DFT results

am-InGaZnO4, O atom (bonded to 1 In and 3 Zn; 3.90 Å from the defect) at an O vacancy holding one H (charge +1; as H on metal; the missing O was bonded to 1 In, 1 Ga and 1 Zn; nearest metals Ga at 1.8 Å, Zn at 2.1 Å, In at 2.4 Å, Zn at 3.0 Å and Ga at 3.5 Å) by r2SCAN (remark: such values missed their lab check; a learned potential made the glass; includes a lasting rearrangement of the glass) => quadrupole coupling C_Q of ¹⁷O 1.77 MHz, field-gradient asymmetry η 0.78